DFT results

Formula, System, Theory, Remark, NQCC C_Q for ¹⁷O [MHz], η_Q
"InGaZnO4 (amorphous, low density, 4.75 g/cm³)", "O atom (of a hydroxyl; neighbours Ga at 1.90 Å (which has 4 O), Zn at 2.07 Å (5 O), In at 2.52 Å (5 O); H at 0.972 Å; 0.97 Å from the defect) at interstitial H (charge -1; as a hydroxyl; nearest metals Ga at 2.5 Å, Zn at 2.5 Å, Ga at 2.9 Å, Zn at 2.9 Å and Zn at 3.2 Å)", LAK on r2SCAN geometries, "such values missed their lab check; a learned potential made the glass; metals trap two of the electrons, and in HSE06 such forms are almost never as stable as charge +1; includes a lasting rearrangement of the glass", -6.74, 0.53